DFT results

We ran HSE06 on a Ti_Hf center in ferroelectric orthorhombic HfO2 (charge +1, spin 1/2, about C1 symmetry, nucleus: O with 3 Hf at 2.02 to 2.19 Å, 5.06 Å from the atom with the most spin) (remark: a lower, rearranged state exists; the electron may be partly the host's own) and found that its principal ¹⁷O hyperfine value (smallest in size) is 0.15 MHz, its principal ¹⁷O hyperfine value (middle in size) is 0.19 MHz, its principal ¹⁷O hyperfine value (largest in size) is -7.96 MHz and its core-polarization part of the isotropic ¹⁷O hyperfine coupling is 2.18 MHz.